DFT results

C4 Si1 Ta3 (space group #215), Ga-for-Ta substitution (Ga_Ta), 16.7% Ga doping by PBEsol => lattice constant a 4.690 Å, average bond length at the dopant site (4 nearest neighbors) 2.062 Å, relative variation of the volume per atom -0.939 %